NbVO5 (Pnma), Bi_Nb, 1/4 substitution by PBEsol -> computed maximum gap around the Fermi energy 1.336 eV, computed energy of the lowest unoccupied state relative to the highest occupied state 1.336 eV
BaPt4As6 (C2/c) by HSE06 -> computed maximum gap around the Fermi energy 0.568 eV, computed energy of the lowest unoccupied state relative to the highest occupied state 0.568 eV
HfSeH2 (R-3m), v_Hf^{0}, 32-atom simulation cell by HSE06+D3(BJ) (remark: doubtful: the moment doesn't fit the electron count, so bands are partly filled on this k-mesh) -> computed maximum gap around the Fermi energy 0.444 eV, computed energy of the lowest unoccupied state relative to the highest occupied state 0.000 eV, total spin magnetic moment of the cell 0.750 Bohr magnetons, maximum atom-resolved spin moment 0.503 Bohr magnetons
GeBi2Te4 (R-3m), Mg substituting for Ge, 1 in 4 by LDA -> computed maximum gap around the Fermi energy 0.768 eV, computed energy of the lowest unoccupied state relative to the highest occupied state 0.768 eV; vs lab value: undoped GeBi2Te4 (R-3m): band gap 0.18 eV